First-principles data

- Al6Cu2CoRh (P3m1), Ge(Al) center (next to 6 Al, 1 Co, 1 Cu and 3 Rh), 1 in 18: HSEsol D(E) averaged from about 0.4 eV below to about 0.4 eV above E_F 0.226 states/eV per atom